formula; space group; functional; longitudinal elastic modulus (AMSET input) [GPa]
cubic spinel zinc indate; -; strained cells' stresses (r²SCAN); 243
tetragonal Cu₂MgGeTe₄; I-42m, #121; strained cells' stresses (r²SCAN+rVV10); 81
tetragonal PbZrO₄; I4₁/a, #88; strained cells' stresses (r²SCAN); 227
cubic MgIn₂S₄ (magnesium thioindate); Fd-3m, #227; strained cells' stresses (r²SCAN+rVV10); 111